DFT results

With scalar-relativistic MP2, we obtain for an isolated pair of neutral Y and Re atoms (lowest electronic state found, classical scattering by the repulsive part of the potential, by centre-of-mass energy) (remark: not checked against measurements; less sure, as one determinant describes the pair poorly; far from CCSD(T), as second order isn't enough) a transport cross section at 100 eV of 4.81 Å², a transport cross section at 300 eV of 3.23 Å² and a transport cross section at 1000 eV of 1.89 Å². Calculations on the isolated neutral He–Ca diatomic system (lowest-energy state found, classical scattering from the repulsive branch, as a function of c.m. collision energy) with scalar-relativistic MP2 (remark: not checked against measurements) yield a transport cross section at 100 eV of 1.32 Å², a transport cross section at 300 eV of 0.587 Å², a transport cross section at 1000 eV of 0.207 Å² and a transport cross section at 3000 eV of 0.0619 Å².